| Crystal | Symmetry | Functional | Remark | Cu-site bond length averaged over the 6 nearest neighbours [angstrom] |
|---|---|---|---|---|
| CuP2VS6 | No. 13 | r2SCAN+D3(BJ) | not the ground state | 2.536 |
| LiCuBi2Se4 | P2/m | r²SCAN | - | 2.727 |
| Cu2Sn3GeTe6 | No. 12 | r²SCAN | - | 2.853 |
| Cu4CdSnS6 | No. 10 | GGA-PBEsol | - | 2.506 |